According to HSE06 hybrid DFT, interstitial W in beta-MoSi2 (space group P6222) (remark: the guest may have taken a host atom's site; this charge state isn't settled) has a closest tungsten–silicon distance, charge state -2 of 2.43 Å.